Calculated properties

r²SCAN+SOC gives rhombohedral FeF3 in R-3c (remark: not the ground state) a maximum atom-resolved spin moment of 4.342 μB and a largest magnitude of the atomic orbital moment μL of 0.009 μB. Measurements on it find an ordered moment of 4.45 μB (rhombohedral, for Fe, neutron diffraction).
HSE12s gives CaO₆Rh₂ in No. 162 a maximum atom-resolved spin moment of 0.830 μB.